| crystal | symmetry | functional | volume [Å³ per atom] |
|---|---|---|---|
| zinc-blende HfC | #216 | PBE | 16 |